A (100)-oriented surface of Ba$_{2}$Au$_{2}$Sn intermetallic (Immm) (4.8 Å film) was studied in r2SCAN+D3(BJ), where its surface energy equals 0.68 J/m². The (100) surface of Sr2ZnPBi (Cmc21) (8.8 Å film) was studied in HSE06, where its theoretical band gap equals 0.99 eV. A Pd substitutional on Ge in thortveitite-type Sc$_{2}$Ge$_{2}$O$_{7}$ (C2/m) (1 in 6) was studied in HSE06 (remark: doubtful: two programs disagree under PBEsol), where its substitution energy equals 6.40 eV. Within MS-PBEl, a (11$\bar{2}$0)-oriented surface of zirconium cobalt phosphide ZrCo$_{2}$P$_{2}$ (P$\bar{3}$m1) (7.3 Å film) is found to have a work function of 4.20 eV. the hafnium molybdenum germanide HfMoGe (Pnma) was studied in LAK, where its density of states within about 0.4 eV of the Fermi level equals 0.390 states/eV per atom. Within LDA, Nb$_{3}$V intermetallic (Fm$\bar{3}$m) is found to have a density of states within about 0.2 eV of the Fermi level of 1.683 states/eV per atom and a mean Fermi velocity of 4.335 10⁵ m/s. Within HISS, LaSc$_{5}$Al$_{4}$ intermetallic (P4/mmm) is found to have a density of states within about 0.2 eV of the Fermi level of 0.390 states/eV per atom. Within HSE06, a neutral vacant O site (next to 1 Ge) in Cd$_{4}$SnGeO$_{8}$ (C2/m) (28-atom cell) is found to have a theoretical widest gap near the Fermi level of 0.645 eV and a theoretical gap between filled and empty levels of 0.645 eV. Within TM, a (110)-oriented surface of SnSeTe (C2/m) (7.6 Å film) (remark: doubtful: it includes the strain energy of another functional's geometry) is found to have a surface energy of 0.39 J/m². Within r²SCAN, K2SCl6 (C2/m) is found to have a lattice constant a of 11.91 Å, a lattice constant b of 6.876 Å and a lattice constant c of 6.876 Å. Within GGA-PBEsol, Pt7Ni4 (P-1) is found to have a bulk modulus of 257 GPa. ScSH (P$\bar{6}$m2) was studied in GGA-PBEsol, where its volume equals 12.0 Å³ per atom.